First-principles data

PBE+U run on Ba2MnFeO5 in Aem2 finished: magnetization M = 0.0 μB/atom
DFT (PBE) run on K2CrS2 in Immm finished: mass per unit volume = 2.52 g/cm^3, energy of cohesion = 3.28 eV/atom
DFT (r2SCAN) run on alpha-chromium tetrafluoride finished: mass per unit volume = 3.33 g/cm^3, energy of cohesion = 4.10 eV/atom [observed: CrF4 (amorphous): density 2.89 g/cm³]
r²SCAN+D3 run on Mg(OH)₂·H₂O in P1 finished: volume per atom = 8 Å³/atom
r²SCAN+rVV10 run on Ca₃LiN in Pm-3m finished: volume per atom = 25 Å³/atom
DFT (PBEsol) run on GaNbHfC in P3m1 finished: E_form = -0.7 eV/atom
a study of an altermagnet's splitting in HSE06 (with r²SCAN+U's k-mesh correction) run on LiNiCoF5 in C2/c finished: HSE06-calculated average altermagnetic (AM) splitting of opposite-spin bands = 0.020 eV
DFT (r2SCAN) run on pyroxene MnCaGe₂O₆ finished: mass per unit volume = 4.51 g/cm^3, formation energy with respect to competing phases = -7 meV/atom, energy of cohesion = 5.24 eV/atom
DFT (r2SCAN) run on BiZn₂BaP in Pnma finished: magnetization M = 0.0 μB/atom
r²SCAN+rVV10 run on VI2 in Pnma finished: maximum local magnetic moment = 2.68 μ_B, μ0M = 0.37 T, FM stabilisation energy against the most favourable competing order = 4 meV per magnetic atom
DFT (r2SCAN) run on CoReB in P-62m finished: rigidity modulus = 150 GPa, Young's modulus E = 395 GPa
DFT (r2SCAN) run on Mg₂CaF₆ in P-31m finished: volume per atom = 12 Å³/atom